First-principles data

| crystal | space group | case | functional | result |
|---|---|---|---|---|
| BaSbO3 | Pm-3m | - | DFT-r2SCAN | lowest plasma energy ħω_p over all polarisations 4.19 eV; flat-surface absorptance averaged over the solar spectrum 46 %; visible light transmittance of a 20 nm thick film 96 % |
| NaCa2N | R-3m | - | r2SCAN+rVV10 | lowest plasma energy ħω_p over all polarisations 1.05 eV; flat-surface absorptance averaged over the solar spectrum 47 %; −ε′/ε″ (1550 nm) 2.77; R(1550 nm) 78 %; visible light transmittance of a film 10 nm thick 62 %; variation of reflectance R with polarisation at 1550 nm 50 points |
| Sr2TaTcO6 | Fm-3m | wavelength: 633, thickness: 10 | DFT-PBEsol | lowest plasma energy ħω_p over all polarisations 3.13 eV; optical transmission window width above the lowest-energy plasmon 1.06 eV; R(633 nm) 17 %; −ε′/ε″ (633 nm) 0.00; L* 57; a* (CIE 1976 L*a*b*) -8 |
| hR3-calcium disilicide | - | - | r2SCAN+rVV10 | lowest plasma energy ħω_p over all polarisations 1.89 eV; flat-surface absorptance averaged over the solar spectrum 62 %; −ε′/ε″ (633 nm) 0.00; R(633 nm) 40 % |
| Sr2PtGaGe2 | P-6m2 | wavelength: 633, thickness: 10 | r2SCAN+rVV10 | lowest plasma energy ħω_p over all polarisations 0.76 eV; intermediate-to-maximum principal plasma frequency ratio 1; R(633 nm) 50 %; −ε′/ε″ (633 nm) 0.21; L* 69; a* (CIE 1976 L*a*b*) 6 |
| Nb2Sb3S4F | P-6m2 | - | DFT-r2SCAN | lowest plasma energy ħω_p over all polarisations 0.72 eV; flat-surface absorptance averaged over the solar spectrum 42 %; −ε′/ε″ (633 nm) 0.36; R(633 nm) 55 %; visible light transmittance of a film 10 nm thick 35 % |
| 211 MAX phase Lu2SnC | - | wavelength: 633, thickness: 10 | r2SCAN+rVV10 | lowest plasma energy ħω_p over all polarisations 1.47 eV; R(633 nm) 57 %; −ε′/ε″ (633 nm) 0.28; L* 78; a* (CIE 1976 L*a*b*) 1; color coordinate b* 5 |
| SrMg3Ga | P4/nmm | wavelength: 300, thickness: 10 | DFT-PBEsol | lowest plasma energy ħω_p over all polarisations 2.28 eV; R(300 nm) 77 %; −ε′/ε″ (300 nm) 2.61; L* 87; a* (CIE 1976 L*a*b*) -1; color coordinate b* -6 |
| Li3H2 | R-3m | - | DFT-r2SCAN | lowest plasma energy ħω_p over all polarisations 2.26 eV; flat-surface absorptance averaged over the solar spectrum 52 %; intermediate-to-maximum principal plasma frequency ratio 1 |
| LuGeTe4 | Cmcm | - | r2SCAN+D4 | lowest plasma energy ħω_p over all polarisations 0.23 eV; −ε′/ε″ (633 nm) 0.00; R(633 nm) 44 %; flat-surface absorptance averaged over the solar spectrum 49 %; visible light transmittance of a 10 nm thick film 70 % |
| SrBiI | I4/mmm | - | DFT-r2SCAN | lowest plasma energy ħω_p over all polarisations 0.33 eV; flat-surface absorptance averaged over the solar spectrum 42 %; −ε′/ε″ (633 nm) 0.61; R(633 nm) 69 %; visible light transmittance of a film 10 nm thick 87 %; variation of reflectance R with polarisation at 633 nm 65 points |
| K2Cu3S3 | P63/mcm | - | DFT-r2SCAN | lowest plasma energy ħω_p over all polarisations 0.04 eV; flat-surface absorptance averaged over the solar spectrum 64 %; intermediate-to-maximum principal plasma frequency ratio 1 |
| NaLi5Sn2 | I41/amd | - | DFT-r2SCAN | lowest plasma energy ħω_p over all polarisations 5.08 eV; flat-surface absorptance averaged over the solar spectrum 38 %; −ε′/ε″ (633 nm) 0.90; R(633 nm) 43 %; variation of reflectance R with polarisation at 633 nm 3 points; intermediate-to-maximum principal plasma frequency ratio 0.98 |
| KBaNb2O6 | Fm-3m | - | DFT-r2SCAN | lowest plasma energy ħω_p over all polarisations 3.83 eV; flat-surface absorptance averaged over the solar spectrum 54 %; −ε′/ε″ (633 nm) 0.00; R(633 nm) 0.0 %; visible light transmittance of a film 10 nm thick 98 %; variation of reflectance R with polarisation at 633 nm 0 points |
| CaPt2Ge2 | P4/nmm | wavelength: 633, thickness: 10 | DFT-PBEsol | lowest plasma energy ħω_p over all polarisations 2.19 eV; R(633 nm) 67 %; −ε′/ε″ (633 nm) 0.88; L* 81; a* (CIE 1976 L*a*b*) 1; color coordinate b* 20 |
| Ac2PI | R-3m | wavelength: 633, thickness: 10 | DFT-r2SCAN | lowest plasma energy ħω_p over all polarisations 1.25 eV; R(633 nm) 48 %; −ε′/ε″ (633 nm) 0.56; L* 60; a* (CIE 1976 L*a*b*) 16; color coordinate b* 27 |
| NaLi2Ni2N2 | Cmmm | - | r2SCAN+rVV10 | lowest plasma energy ħω_p over all polarisations 1.25 eV; flat-surface absorptance averaged over the solar spectrum 56 %; −ε′/ε″ (633 nm) 0.54; R(633 nm) 43 %; visible light transmittance of a film 10 nm thick 71 %; variation of reflectance R with polarisation at 633 nm 73 points |
| CaTl2In | P4/mmm | wavelength: 633, thickness: 10 | DFT-PBEsol | lowest plasma energy ħω_p over all polarisations 7.59 eV; intermediate-to-maximum principal plasma frequency ratio 1; R(633 nm) 85 %; −ε′/ε″ (633 nm) 2.21; L* 93; a* (CIE 1976 L*a*b*) -1 |
| RbTcO3 | Pm-3m | - | DFT-r2SCAN | lowest plasma energy ħω_p over all polarisations 3.88 eV; flat-surface absorptance averaged over the solar spectrum 50 %; visible light transmittance of a 20 nm thick film 72 % |
| MoReO6 | Fm-3m | - | DFT-r2SCAN | lowest plasma energy ħω_p over all polarisations 4.82 eV; flat-surface absorptance averaged over the solar spectrum 47 %; −ε′/ε″ (633 nm) 0.00; R(633 nm) 3 %; visible light transmittance of a film 10 nm thick 90 %; variation of reflectance R with polarisation at 633 nm 0 points |
| Na2Ag2Sn | R-3m | wavelength: 633, thickness: 10 | DFT-PBEsol | lowest plasma energy ħω_p over all polarisations 3.74 eV; intermediate-to-maximum principal plasma frequency ratio 1; R(633 nm) 55 %; −ε′/ε″ (633 nm) 0.43; L* 75; a* (CIE 1976 L*a*b*) 13 |
| ScZrN2 | R-3m | - | DFT-r2SCAN | lowest plasma energy ħω_p over all polarisations 6.32 eV; flat-surface absorptance averaged over the solar spectrum 30 %; −ε′/ε″ (633 nm) 4.15; R(633 nm) 83 %; visible light transmittance of a 10 nm thick film 90 % |
| LiHfS2 | P-3m1 | - | r2SCAN+rVV10 | lowest plasma energy ħω_p over all polarisations 1.81 eV; flat-surface absorptance averaged over the solar spectrum 54 %; −ε′/ε″ (633 nm) 0.00; R(633 nm) 36 % |
| LiBiSb2 | P4/mmm | wavelength: 300, thickness: 10 | DFT-PBEsol | lowest plasma energy ħω_p over all polarisations 6.99 eV; optical transmission window width above the lowest-energy plasmon 0.00 eV; R(300 nm) 52 %; −ε′/ε″ (300 nm) 1.25; L* 97; a* (CIE 1976 L*a*b*) 0.00 |
| SrPd3B2 | P6/mmm | wavelength: 532, thickness: 10 | DFT-PBEsol | lowest plasma energy ħω_p over all polarisations 3.13 eV; R(532 nm) 56 %; −ε′/ε″ (532 nm) 0.46; L* 80; a* (CIE 1976 L*a*b*) -3; color coordinate b* 9 |
| LiRuAl2 | Fm-3m | - | DFT-r2SCAN | lowest plasma energy ħω_p over all polarisations 6.59 eV; flat-surface absorptance averaged over the solar spectrum 30 %; −ε′/ε″ (633 nm) 0.41; R(633 nm) 61 %; visible light transmittance of a film 10 nm thick 25 %; variation of reflectance R with polarisation at 633 nm 0 points |
| Zr2CBr2 MXene | - | wavelength: 633, thickness: 10 | r2SCAN+rVV10 | lowest plasma energy ħω_p over all polarisations 0.35 eV; first plasmon energy 1.71 eV; optical transmission window width above the lowest-energy plasmon 0.00 eV |
| Ca3MgCd4Zn2 | P4/mbm | wavelength: 633, thickness: 10 | DFT-PBEsol | lowest plasma energy ħω_p over all polarisations 3.49 eV; intermediate-to-maximum principal plasma frequency ratio 0.68; R(633 nm) 69 %; −ε′/ε″ (633 nm) 0.71; L* 87; a* (CIE 1976 L*a*b*) -2 |
| SrHf2Se4 | P2/m | - | r2SCAN+rVV10 | lowest plasma energy ħω_p over all polarisations 1.59 eV; flat-surface absorptance averaged over the solar spectrum 60 %; −ε′/ε″ (633 nm) 0.00; R(633 nm) 16 %; visible light transmittance of a film 200 nm thick 6 %; variation of reflectance R with polarisation at 633 nm 21 points |
| KTi2TaS6 | P-31m | - | r2SCAN+rVV10 | lowest plasma energy ħω_p over all polarisations 0.18 eV; flat-surface absorptance averaged over the solar spectrum 68 %; −ε′/ε″ (633 nm) 0.00; R(633 nm) 36 % |
| Ga4Al6Sn | Immm | wavelength: 633, thickness: 10 | DFT-r2SCAN | lowest plasma energy ħω_p over all polarisations 7.75 eV; R(633 nm) 89 %; −ε′/ε″ (633 nm) 2.02; L* 96; a* (CIE 1976 L*a*b*) 0.00; color coordinate b* 0.00 |
| Hg4TaCl6 | Ama2 | - | r2SCAN+rVV10 | lowest plasma energy ħω_p over all polarisations 0.08 eV; flat-surface absorptance averaged over the solar spectrum 60 %; −ε′/ε″ (633 nm) 0.00; R(633 nm) 36 %; visible light transmittance of a film 10 nm thick 77 %; variation of reflectance R with polarisation at 633 nm 54 points |